DFT results

Task: estimate the PET-MAD-S 1.6 (machine-learned potential) result for tetragonal lutetium thallium telluride (LuTlTe$_2$) (I4/mcm, no. 140).
Answer: formation energy -0.98 eV per atom

Task: estimate the PBE+U result for Ni2InCrO5 (Cmcm).
Answer: formation energy -1.51 eV per atom

Q: What does PBEsol give for GaInN2 (P3m1)?
A: The formation energy is -0.25 eV per atom.

Task: estimate the PBE result for orthorhombic Pt$_2$GeSi (Pmc2$_1$, no. 26) (remark: doubtful: it includes the strain energy of another functional's geometry).
Answer: formation energy -0.51 eV per atom

Task: estimate the SCAN result for tetragonal lanthanum silver hafnium oxide (LaAgHf$_2$O$_6$) (P4/mmm, no. 123) (remark: doubtful: it includes the strain energy of another functional's geometry).
Answer: formation energy -3.29 eV per atom

Task: estimate the MACE-MPA-0+D3(BJ) (machine-learned potential) result for tetragonal hafnium tin oxide (HfSnO$_4$) (I4$_1$/a, no. 88).
Answer: formation energy -2.78 eV per atom

Task: estimate the PBE+U result for orthorhombic rubidium iron titanium oxide (RbFeTiO$_4$) (Imm2, no. 44).
Answer: formation energy -2.57 eV per atom

Task: estimate the MACE-MPA-0 (machine-learned potential) result for Sr2N (R-3m) (remark: doubtful: it includes the strain energy of another functional's geometry).
Answer: formation energy -0.59 eV per atom

Task: estimate the PET-OMAD-S (machine-learned potential) result for MgSnSSe (R3m).
Answer: formation energy -0.86 eV per atom

Q: What does PBE give for hexagonal Rh$_3$Co$_2$B$_2$C$_2$ (P6$_3$/mmc, no. 194)?
A: The formation energy is 0.07 eV per atom.

Task: estimate the LDA result for trigonal indium gallium aluminum antimonide (In$_2$GaAlSb$_4$) (P3m1, no. 156) (remark: doubtful: it includes the strain energy of another functional's geometry).
Answer: formation energy -0.09 eV per atom

Q: What does PBE+D4 give for rhombohedral As$_2$SeTe$_2$ (R3m, no. 160)?
A: The formation energy is -0.04 eV per atom.

Task: estimate the LDA result for trigonal Al$_3$B$_5$N$_8$ (P3m1, no. 156) (remark: doubtful: it includes the strain energy of another functional's geometry).
Answer: formation energy -0.84 eV per atom

Q: What does r2SCAN give for InGa2SbBi2 (P3m1)?
A: The formation energy is -0.09 eV per atom.

Task: estimate the PBE result for trigonal SrGeTeO$_6$ (P312, no. 149).
Answer: formation energy -1.82 eV per atom

Task: estimate the PBE result for layered hexagonal AlN (P6$_3$/mmc, no. 194).
Answer: formation energy -1.30 eV per atom
Experiment gives AlN (P63mc) a formation enthalpy of -76.47 kcal/mol (single crystal, 298.15 K, direct nitridation calorimetry).

Task: estimate the PBEsol result for trigonal hafnium titanium carbide (Hf$_3$Ti$_3$C$_4$) (P3m1, no. 156).
Answer: formation energy -0.73 eV per atom

Task: estimate the TPSS result for BiTaO4 (Cmmm) (remark: doubtful: it includes the strain energy of another functional's geometry).
Answer: formation energy -2.10 eV per atom

Q: What does PBE give for TiPd3Al2 (P-3m1) (remark: doubtful: it includes the strain energy of another functional's geometry)?
A: The formation energy is -0.77 eV per atom.

Task: estimate the PBEsol result for Ta2Nb3As5 (R-3m).
Answer: formation energy -0.18 eV per atom

Task: estimate the SevenNet-0 (machine-learned potential) result for HfSnSe4 (P-4m2).
Answer: formation energy -0.70 eV per atom

Task: estimate the LDA result for orthorhombic SiGe$_9$ (Imm2, no. 44).
Answer: formation energy 0.00 eV per atom

Task: estimate the PBE result for tetragonal yttrium ruthenium phosphide (YRu$_2$P$_2$) (I4/mmm, no. 139).
Answer: formation energy -1.04 eV per atom

Task: estimate the LDA result for hexagonal yttrium aluminum nitride (YAlN$_2$) (P$\bar{6}$m2, no. 187).
Answer: formation energy -1.39 eV per atom

Task: estimate the PBE result for rhombohedral Tb$_2$Cr$_2$Fe$_9$Rh$_6$ intermetallic (R$\bar{3}$m, no. 166).
Answer: formation energy -0.10 eV per atom

Task: estimate the LDA result for monoclinic Ga$_4$Se$_3$Te$_3$ (P2/m, no. 10).
Answer: formation energy -0.29 eV per atom

Q: What does MACE-MPA-0 (machine-learned potential) give for B2NP (P-6m2) (remark: doubtful: it includes the strain energy of another functional's geometry)?
A: The formation energy is 0.08 eV per atom.

Task: estimate the LDA result for cubic spinel ZnGa$_2$O$_4$.
Answer: formation energy -2.06 eV per atom

Q: What does PET-MAD-S 1.6 (machine-learned potential) give for monoclinic titanium molybdenum silicide (Ti$_3$MoSi$_4$) (Pm, no. 6)?
A: The formation energy is -0.68 eV per atom.

Task: estimate the MACE-MPA-0 (machine-learned potential) result for TiPt2CoSi4 (Pm).
Answer: formation energy -0.57 eV per atom

Task: estimate the PBEsol result for orthorhombic hafnium tantalum silicide (HfTaSi$_2$) (Pmmm, no. 47).
Answer: formation energy -0.40 eV per atom

Task: estimate the PBEsol result for hexagonal Hf$_6$AlSiC$_4$ (P$\bar{6}$m2, no. 187).
Answer: formation energy -0.90 eV per atom